Calculated properties

Q: What does GGA-PBEsol give for SrRhAs [#198]?
A: The min. optical phonon freq. at Γ (imag. as negative) is 54.72 cm-1.

Q: What does vdW-DF-C09 give for neutral oxygen in an interstitial position in YAl₆ [#125] (cell size N_atoms = 28)?
A: The density of states within about 0.4 eV of the Fermi energy is 0.280 states/eV per atom.

Q: What does GGA-PBEsol give for a (110) film of TaNbCrRu (about 11 Å thick, with Mn for the outermost Cr)?
A: The nearest-neighbor distance averaged over all atoms is 2.578 Å, the height difference Δz between the highest and lowest atoms is 8.793 Å and the distance from a substituent to the closest unsubstituted atom of the slab is 2.447 Å.

Q: What does r2SCAN meta-GGA give for ScRu₄Sn₆(100) surface [#121] (t_film = 10.2 Å)?
A: The nearest-neighbor distance averaged over all atoms is 2.625 Å, the film thickness t from the outermost nuclear positions is 9.053 Å and the shortest interatomic distance is 2.393 Å.